DFT results

r2SCAN + Boltzmann transport with a constant relaxation time predicts that S3 Ta1 (C2/m, monoclinic) (r²SCAN geometry, b < c < a setting) (remark: this method missed its lab check on Hall coefficients for a constant mean free path; without dispersion, so weakly bound layers or chains may lie too far apart; the mean Hall coefficient's sign depends on the scattering that is assumed; may not be converged; so anisotropic that a polycrystal's value can lie far from the mean; numerically unsure, as it hardly conducts in one direction) has a 295 K ordinary Hall coeff. (low field, avg. over directions, − for electrons, + for holes) of -2.25 ×10⁻¹⁰ m³/C.

r2SCAN+rVV10 predicts that the etch reaction CoF2(s) + Hacac(g) → CoF(acac)(g) + HF(g) of CoF2 bulk phase (P42/mnm) has an overall energy of reaction per atom etched of 2.36 eV.

PBEsol ΔSCF on r2SCAN geometries gives a W atom (bonded to 1 O at 2.02 Å and 10 W at 2.67 to 3.21 Å; bonded to the added O; 4.4 Å into the electrode from the electrode's other outer plane) at interstitial O (3.6 Å into the electrode from the electrode's outer plane) in a stack of W(110)/a-SiO2/W(110) MIM structure with 1.8 added oxygen atoms per nm² (remark: atoms' shifts narrowly missed their lab check; one small model of the interface; the stack has a lower, rebuilt form) a change in the same atom's W 4f binding energy on introducing the defect of 0.17 eV, an initial-state contribution to the W 4f core-level shift relative to the same atom without the defect of 0.24 eV and a contribution of final-state screening to the tungsten 4f XPS shift compared with the same atom without the defect of -0.07 eV.

LAK on r2SCAN geometries gives an H atom (neighbours In at 1.94 Å (which has 5 O), In at 2.08 Å (4 O); nearest O at 2.59 and 2.65 Å) at an O vacancy holding one H (charge 0; as H on metal; the missing O was bonded to 3 In; nearest metals In at 2.0 Å, In at 2.1 Å, Ga at 2.4 Å, In at 2.6 Å and Ga at 3.1 Å) in non-crystalline In–Ga–Zn oxide with [In]:[Ga]:[Zn] = 2:3:1 (remark: a learned potential made the glass; it may ionize in a larger cell; this form is never the stable one in HSE06) a site-projected s spin magnetisation (PAW sphere) of 0.010 electrons.

B3LYP-D4/C-PCM predicts that the first transition state in the aqueous oxidation of the Si-H bond of Si-H at a corner of a ten-atom cage cut from silicon and capped with H, as on a (111) face (a cluster model of silicon) by ClO⁻ (3 further explicit waters, etchant at 1 mol/L, multistep oxidation; at this point: Si-O forms) has a Si–H distance to the leaving group of 1.487 Å, a magnitude of the imaginary vibrational frequency of 74 1/cm, a bond-forming Si–O distance of 2.490 Å and a forming bond–leaving group bond angle of 77 degrees.

DD-PBE0 on HSE06 geometries predicts that an Al substitutional next to a Mg substitutional in diamond (C) (charge +1, spin 1, about C3v symmetry, nucleus: C with 4 C at 1.49 to 1.55 Å, 1.49 Å from the atom with the most spin, mean of 3 alike) has a ¹³C Fermi contact term a of -7.42 MHz, a dipolar part of the ¹³C hyperfine interaction, (A∥ − A_iso)/2 of 0.80 MHz and a Voronoi spin population of the atom of -0.001 electrons.

r2SCAN ΔSCF on r2SCAN+rVV10 geometries gives an F atom (bonded to C; one of 6 alike) of intact adsorbed hexafluoroacetylacetone (enol) on amorphous Al2O3 with 7.2 F atoms/nm² (surface coverage 0.90 nm⁻²) (remark: its lab check passed, but had no case like this; one small patch, and a learned potential made the glass; the surface is metastable, as it has a lower form) a binding energy Eb of the fluorine 1s level with respect to the vacuum level of the surface without adsorbates (calibrated to one measured line) of 694.70 eV.

HSE06 gives substitutional Sr on the Hf site next to an O vacancy in monoclinic HfO2 (at the O site with 3 Hf neighbors (average distance 2.08 Å), spin moment 0 μB in the 0 charge state and 1 μB in the -1 charge state) (remark: the host also self-traps holes; such energies were too low in their lab check) a vertical optical emission energy, defect to valence band, charge -1 before capture of 3.05 eV and a vertical photoionization energy for hole emission from charge state 0 of 5.72 eV.

RPBE ΔSCF on r2SCAN+rVV10 geometries predicts that a Cl atom (bonded to 3 W of the surface; one of 3 alike) of reacted WOCl4 (split into ClOW (on W) and 3 × Cl (on W)) on clean W(110) (surface coverage 0.88 nm⁻²) (remark: its lab check passed, but had no case like this; other products may be lower) has a Cl 2p3/2 binding energy (referenced to the Fermi level, calibrated to one measured line) of 199.58 eV.

HSE06-D3(BJ)//r2SCAN+rVV10 gives the ligand transfer F* + SiCl4 → Cl* + SiFCl3, which hands Cl to a top Al atom (originally bonded to 5 F) on (11-20) face of alpha-AlF3 (surface area of 1.39 nm² per cell) (remark: r2SCAN+rVV10 missed its lab check on barriers; a more strongly bound state lies off this path) an overall activation barrier including product desorption (maximum energy increase from any state to a subsequent one) of 0.53 eV.

rev-vdW-DF2 gives an adlayer of IrCp on Ir(100) (in-plane cell area 1.19 nm²) an eΦ at an adsorbate coverage of 0.8 per nm² of 4.67 eV, a mean atoms-in-molecules (Bader) net charge per adsorbate at 0.8 per square nanometre of 0.28 e, an eΦ at an adsorbate coverage of 1.7 per nm² of 4.11 eV, a mean atoms-in-molecules (Bader) net charge per adsorbate at 1.7 per square nanometre of 0.19 e, an eΦ at an adsorbate coverage of 2.5 per nm² of 3.94 eV and a mean atoms-in-molecules (Bader) net charge per adsorbate at 2.5 per square nanometre of 0.11 e.

r2SCAN+rVV10 on rev-vdW-DF2 geometries gives an ordered monolayer of the carboxylic acid C12H25NO2 (R-COOH → RCOO* + H*, R = 11-aminoundecyl, H* on a surface anion) on pristine m-ZrO2(-111) (1-molecule cell, 2.25 molecules/nm²) (remark: this kind of calculation missed its lab check; such changes were mostly too negative) a work function change upon coating (vacuum level shift, no band bending) of -0.67 eV.